Simulation summary

With DFT-r2SCAN, we obtain for Y2CoTiO6 [#148] a N(E) within ~0.2 eV of EF of 0.497 states/eV per atom, a spin polarization near the Fermi level of -100 % and a highest spin moment of any atom of 2.552 μB. With DFT-r2SCAN, we obtain for Sc3Rh2Pt [#123] (-2% (001) biaxial strain) (remark: doubtful: the k-mesh, or the interpolation on it, may be too coarse) a N(E) within ~0.2 eV of EF of 0.373 states/eV per atom, an E_strain of 11.21 meV per atom and a mean in-plane stress (negative in compression) of -4.989 GPa. Calculations on La2InGa [#123] with DFT-r2SCAN yield a N(E) within ~0.2 eV of EF of 0.502 states/eV per atom and an average Fermi velocity of 3.987 10⁵ m/s. Calculations on CaNiSb2 [P4/nmm] with BLYP yield a N(E) within ~0.2 eV of EF of 0.503 states/eV per atom. Calculations on Fe5Ga [#123] with optPBE-vdW yield a N(E) within ~0.2 eV of EF of 0.882 states/eV per atom, a spin polarization near the Fermi level of -33.10 % and a highest spin moment of any atom of 2.475 μB. Calculations on Hf2NbGe2 [#127] with MS1 yield a N(E) within ~0.2 eV of EF of 0.451 states/eV per atom. With HSEsol, we obtain for BaSrPt2Ge6 [#38] (remark: doubtful) a N(E) within ~0.2 eV of EF of 0.285 states/eV per atom. Calculations on Mo2NbSe2Te4 [#156] with DFT (LDA) yield a N(E) within ~0.2 eV of EF of 0.495 states/eV per atom. Calculations on SnCd3SSe3 [I4mm] with DFT-PBEsol yield a N(E) within ~0.2 eV of EF of 0.176 states/eV per atom. Calculations on Te3As4 [R-3m] with rev-vdW-DF2 yield a N(E) within ~0.2 eV of EF of 0.089 states/eV per atom. Calculations on NbW2Ge2Si4 [Fmm2] (-0.75% uniaxial strain along [010]) with MS-PBEl yield a N(E) within ~0.2 eV of EF of 0.280 states/eV per atom. With DFT-PBEsol, we obtain for K2TaCl6 [Fm-3m] (+1% biaxial strain in the (110) plane, other dimensions held) a N(E) within ~0.2 eV of EF of 0.918 states/eV per atom, an E_strain of -0.113 meV per atom and a mean in-plane stress (negative in compression) of 0.377 GPa. With PBEsol+SOC, we obtain for cubic perovskite LaCuO3 (at 4 GPa) a N(E) within ~0.2 eV of EF of 0.224 states/eV per atom. Calculations on Co2AlSn2 [P-3m1] with WC yield a N(E) within ~0.2 eV of EF of 0.354 states/eV per atom. Calculations on Ca2Cd4Zn3Ga [#115] with DFT-r2SCAN (remark: doubtful) yield a N(E) within ~0.2 eV of EF of 0.405 states/eV per atom. Calculations on Ti2TaAl3 [#65] with DFT (LDA) yield a N(E) within ~0.2 eV of EF of 0.687 states/eV per atom.